Simulation summary

| Compound | Case | Functional | Remark | Result |
|---|---|---|---|---|
| GaAs (110) surface, bare before adsorption, with 8.9 × 10¹⁴ Cl atoms/cm² adsorbed | removal of one surface atom as AsCl3(g), 1.35 nm² supercell | RPBE//r2SCAN+rVV10 | not checked against measurements; a rebuilt layer, which a real surface needn't reach; an upper bound | minimum removal energy over the sites sampled, any ligands coming from the surface 2.55 eV |
| one N atom replacing one O atom in amorphous In-Ga-Zn oxide (In:Ga:Zn atomic ratio 3:1:1) | O site, d(In–O) = 2.09, 2.12, 2.15 Å in the defect-free cell | HSE06 (relaxed in HSE06) | a learned potential made the glass; not checked against measurements, and a related check on crystals missed; one site in one model | (+/0) thermodynamic transition level below the conduction band edge 0.75 eV; (0/-) thermodynamic transition level below the conduction band edge 0.09 eV; (+/-) thermodynamic transition level above the valence band edge 1.97 eV; (+/0) thermodynamic transition level above the valence band edge 1.64 eV; (0/-) thermodynamic transition level above the valence band edge 2.30 eV |